Simulation summary

Formula, Case, Theory, Remark, Result
a 3-atom Ag cluster on bare α-Al2O3(0001), "lowest form found, unreacted with the surface", r2SCAN+rVV10, this method missed its lab check; the flat form isn't level, "per-atom dissociation energy of the supported cluster into isolated adatoms 0.91 eV; adatom detachment energy (one atom, final state an isolated adatom) 0.87 eV; energy per atom relative to the bulk metal 1.37 eV; average binding energy per atom of the supported cluster, free-atom reference (positive = bound) 1.80 eV"
Ta_2 cluster on the bare TiN(111) surface with Ti as the outermost layer, "lowest form found, unreacted with the surface", DFT-PBEsol, the same calculation in r2SCAN+rVV10 missed its lab check; includes a change of the slab's own moment; the program warned about an electronic state; the slab's magnetism may be an artefact, "per-atom dissociation energy of the supported cluster into isolated adatoms 0.84 eV; adatom detachment energy (one atom, final state an isolated adatom) 1.68 eV; energy per atom relative to the bulk metal 1.47 eV; average binding energy per atom of the supported cluster, free-atom reference (positive = bound) 7.47 eV"
"Al2 supported on H-capped Si(111), with a single H atom per top-layer Si atom", "lowest form found, unreacted with the surface", rev-vdW-DF2, the same calculation in r2SCAN+rVV10 missed its lab check; rests on an intact structure that is metastable against reacting with the surface, "per-atom dissociation energy of the supported cluster into isolated adatoms 0.42 eV; adatom detachment energy (one atom, final state an isolated adatom) 0.83 eV; energy per atom relative to the bulk metal 2.06 eV; average binding energy per atom of the supported cluster, free-atom reference (positive = bound) 1.29 eV"
5-atom Al cluster on α-cristobalite SiO2(101) at 4.9 F nm⁻², "lowest form found, unreacted with the surface", DFT-PBEsol, the same calculation in r2SCAN+rVV10 missed its lab check; rests on an intact structure that is metastable against reacting with the surface; the flat form isn't level, "per-atom dissociation energy of the supported cluster into isolated adatoms 1.82 eV; adatom detachment energy (one atom, final state an isolated adatom) 2.69 eV; energy per atom relative to the bulk metal 1.83 eV; average binding energy per atom of the supported cluster, free-atom reference (positive = bound) 1.98 eV; E_3 + E_2 − EN (adsorbed clusters, N the total number of atoms) 3.41 eV"
6-atom molybdenum cluster on the (0001) surface of ruthenium, "lowest form found, unreacted with the surface", DFT-PBEsol, the same calculation in r2SCAN+rVV10 missed its lab check, "per-atom dissociation energy of the supported cluster into isolated adatoms 0.17 eV; adatom detachment energy (one atom, final state an isolated adatom) 0.35 eV; energy per atom relative to the bulk metal 0.84 eV; average binding energy per atom of the supported cluster, free-atom reference (positive = bound) 6.28 eV; E_4 + E_2 − EN (adsorbed clusters, N the total number of atoms) 0.93 eV; E_3 + E_3 − EN (adsorbed clusters, N the total number of atoms) 0.77 eV"